The recoil ejection of OH from the surface of initially bare amorphous HfO$_{2}$ surface modified by 0.8 added HBr per nm² (OH with 2 O-Hf bonds to the surface given 8.44 eV of translational energy straight out along the normal, its O starting 1.17 Å under the highest atom, single run in a 1.19 nm² cell at 0 K) was studied in r2SCAN molecular dynamics (remark: a learned potential made the glass), where its restoring force on OH at 62.64 fs equals 0.50 eV/Å and its restoring force on OH at 79.29 fs equals 0.38 eV/Å.

The recoil ejection of OH from the surface of GaAs(110) with OH on all top-layer Ga sites and H on all top-layer As sites, one per site (single 4.743 eV recoil event, entire OH fragment knocked perpendicularly away from the surface, initially held by 1 O–Ga bond with its O atom 0.49 Å lower than the highest atom, lateral cell area 1.35 nm², 0 K) was studied in r2SCAN molecular dynamics, where its restoring force on OH at 7.62 fs equals 2.86 eV/Å, its restoring force on OH at 16.37 fs equals 2.42 eV/Å, its restoring force on OH at 26.87 fs equals 1.79 eV/Å, its restoring force on OH at 41.87 fs equals 0.74 eV/Å, its restoring force on OH at 59.87 fs equals 0.46 eV/Å and its restoring force on OH at 80.87 fs equals 0.22 eV/Å.

The recoil ejection of OH from the surface of hydroxylated wurtzite ZnO(0001), with 5.6 bridging OH per nm² (OH with 3 O-Zn bonds to the surface given 4.499 eV of translational energy straight out along the normal, its O starting 0.96 Å under the highest atom, single run in a 1.08 nm² cell at 0 K) was studied in r2SCAN molecular dynamics, where its restoring force on OH at 7.74 fs equals 2.06 eV/Å, its restoring force on OH at 16.45 fs equals 1.99 eV/Å, its restoring force on OH at 25.45 fs equals 1.39 eV/Å, its restoring force on OH at 37.45 fs equals 0.96 eV/Å and its restoring force on OH at 50.95 fs equals 0.45 eV/Å.